Cr2RuRh [Cm] by DFT (r2SCAN) -> avg. Bader charge (Cr) 0.69 e, avg. Bader charge (Ru) -0.62 e, avg. Bader charge (Rh) -0.76 e
CaNi2Ga [R-3m] by DFT (r2SCAN) -> avg. Bader charge (Ca) 1.38 e, avg. Bader charge (Ni) -0.62 e, avg. Bader charge (Ga) -0.14 e
Sr2BiFeO6 [Fm-3m] by r²SCAN+U -> avg. Bader charge (Sr) 1.65 e, avg. Bader charge (Bi) 2.60 e, avg. Bader charge (Fe) 1.97 e, avg. Bader charge (O) -1.31 e
LiYb3Cd2 [P-3m1] by DFT (r2SCAN) -> avg. Bader charge (Li) 0.83 e, avg. Bader charge (Yb) 0.99 e, avg. Bader charge (Cd) -1.90 e
HgCd2Se3 [Cc] by r²SCAN+rVV10 -> avg. Bader charge (Hg) 0.44 e, avg. Bader charge (Cd) 0.81 e, avg. Bader charge (Se) -0.69 e
Ca3MgTe4 [P4/mmm] by r²SCAN+rVV10 -> avg. Bader charge (Ca) 1.47 e, avg. Bader charge (Mg) 1.64 e, avg. Bader charge (Te) -1.51 e
Cs2CdPdCl6 [I4/mmm] by r²SCAN+rVV10 -> avg. Bader charge (Cs) 0.88 e, avg. Bader charge (Cd) 1.19 e, avg. Bader charge (Pd) 0.73 e, avg. Bader charge (Cl) -0.61 e
Mg3AgIn12 [P4/mmm] by DFT (r2SCAN) -> avg. Bader charge (Mg) 1.44 e, avg. Bader charge (Ag) -0.22 e, avg. Bader charge (In) -0.34 e
Ba2PdO3 [Immm] by DFT (r2SCAN) -> avg. Bader charge (Ba) 1.51 e, avg. Bader charge (Pd) 0.72 e, avg. Bader charge (O) -1.25 e
Na2MnNpSe4 [P2/m] by DFT (r2SCAN) -> avg. Bader charge (Na) 0.86 e, avg. Bader charge (Mn) 1.20 e, avg. Bader charge (Np) 1.91 e, avg. Bader charge (Se) -1.21 e
ScV2O4 [I4_1/amd] by r²SCAN+U -> avg. Bader charge (Sc) 2.03 e, avg. Bader charge (V) 1.76 e, avg. Bader charge (O) -1.38 e
Cs3Ce2BiTe6 [C2/m] by r²SCAN+rVV10 -> avg. Bader charge (Cs) 0.76 e, avg. Bader charge (Ce) 1.72 e, avg. Bader charge (Bi) 0.92 e, avg. Bader charge (Te) -1.10 e
BiGaTe [Cm] by r²SCAN+rVV10 -> avg. Bader charge (Bi) 0.04 e, avg. Bader charge (Ga) 0.50 e, avg. Bader charge (Te) -0.53 e
Y8As3TeSe4 [R-3m] by r²SCAN+rVV10 -> avg. Bader charge (Y) 1.73 e, avg. Bader charge (As) -2.00 e, avg. Bader charge (Te) -1.49 e, avg. Bader charge (Se) -1.59 e
Ni6PdCu5 [Immm] by DFT (r2SCAN) -> avg. Bader charge (Ni) 0.01 e, avg. Bader charge (Pd) -0.36 e, avg. Bader charge (Cu) 0.06 e
Ni5SbSe2 [I4/mmm] by r²SCAN+rVV10 -> avg. Bader charge (Ni) 0.07 e, avg. Bader charge (Sb) 0.34 e, avg. Bader charge (Se) -0.35 e
Sr3Au4In4 [Immm] by DFT (r2SCAN) -> avg. Bader charge (Sr) 1.40 e, avg. Bader charge (Au) -1.25 e, avg. Bader charge (In) 0.20 e
TiV2Mo [P4/mmm] by DFT (r2SCAN) -> avg. Bader charge (Ti) 0.79 e, avg. Bader charge (V) 0.06 e, avg. Bader charge (Mo) -0.91 e
BaTa2O3(PO4)2 [R-3m] by DFT (r2SCAN) -> avg. Bader charge (Ba) 1.72 e, avg. Bader charge (Ta) 3.13 e, avg. Bader charge (P) 3.89 e, avg. Bader charge (O) -1.43 e
Ba2Sr3Sb3 [P6_3/mcm] by r²SCAN+rVV10 -> avg. Bader charge (Ba) 1.21 e, avg. Bader charge (Sr) 1.29 e, avg. Bader charge (Sb) -2.01 e
CsSc5S8 [C2/m] by DFT (r2SCAN) -> avg. Bader charge (Cs) 0.85 e, avg. Bader charge (Sc) 1.87 e, avg. Bader charge (S) -1.28 e
Tl2PuBr2Cl4 [C2/m] by r²SCAN+U -> avg. Bader charge (Tl) 0.78 e, avg. Bader charge (Pu) 2.21 e, avg. Bader charge (Br) -0.59 e, avg. Bader charge (Cl) -0.65 e
MgZrAu6 [C2/m] by DFT (r2SCAN) -> avg. Bader charge (Mg) 1.65 e, avg. Bader charge (Zr) 1.87 e, avg. Bader charge (Au) -0.59 e
Li4FeCr3O8 [C2/m] by r²SCAN+U -> avg. Bader charge (Li) 0.90 e, avg. Bader charge (Fe) 1.86 e, avg. Bader charge (Cr) 1.82 e, avg. Bader charge (O) -1.37 e